{"compound": "BiSb₅Te₉", "system": "two-dimensional (2D) nanosheet, +2% in-plane uniaxial strain perpendicular to the shortest lattice vector, other dimensions fixed", "method": "PBE", "mean nearest-neighbour distance [Å]": 3.061, "thickness d from the bottommost to the topmost atom [Å]": 7.414, "shortest Sb–neighbor distance in the first coordination shell [Å]": 3.011, "longest Sb bond length in the first coordination shell [Å]": 3.245}
{"compound": "PtMn2", "space_group": "Immm", "method": "LDA", "remark": "not the ground state; doubtful", "mean atomic volume [Å³ per atom]": 11.7}
{"compound": "Pt3PdGeSi3", "space_group": "Pm", "method": "MACE-MPA-0 (machine-learned potential)", "heat of formation [eV per atom]": -0.61}
{"compound": "Cs2TlNiF6", "space_group": "Fm-3m", "method": "WC", "density of electronic states g(E) within roughly 0.2 eV on either side of the Fermi level [states/eV per atom]": 0.219, "near-EF spin polarization [%]": 99.98, "largest local magnetic moment (spin contribution) [μB]": 0.972}